{"formula": "LiIrPb₂O₆", "sg": "R3", "case": "neutral interstitial Li (Liᵢ), 30-atom simulation cell, with respect to the elemental phases", "xc": "SevenNet-0 (machine-learned potential)", "ΔEf [eV]": -2.37}
{"formula": "Mg2In9Ga", "sg": "P4/mmm", "case": "Cd substituting for Mg, 1 in 4", "xc": "r2SCAN", "a [angstrom]": 4.592, "unit-cell parameter c [angstrom]": 13.90, "average distance from the dopant site to its 12 nearest neighbors [angstrom]": 3.263, "relative change in volume per atom [%]": 0.634}
{"formula": "Sb₄S₃Te₃", "sg": "P2/m", "case": "nanosheet, 1 ML", "xc": "LDA", "ionization potential [eV]": 5.16}
{"formula": "GdPd₂In(110) surface", "sg": "Fm-3m", "case": "film thickness 7.1 Å", "xc": "r2SCAN", "magnetic moment per atom [μB/atom]": 1.83}
{"formula": "MgTiPd", "sg": "P4/nmm", "case": "Nb substitutional on Ti (Nb(Ti)), 1 of 8 replaced", "xc": "r2SCAN+D3(BJ)", "ΔE_sub [eV]": 0.39}
{"formula": "Pb₈Cd₄Sn₄AsTe₁₅", "sg": "Cm", "xc": "TM", "theoretical occupied-unoccupied gap [eV]": 0.000}
{"formula": "Tl₄CdHgSe₄", "sg": "P2/m", "xc": "PBEsol", "bulk modulus K [GPa]": 19}
{"formula": "YRh2Bi2", "sg": "Pmmn", "xc": "rev-vdW-DF2", "DOS near EF (about ±0.2 eV) [states/eV per atom]": 0.612}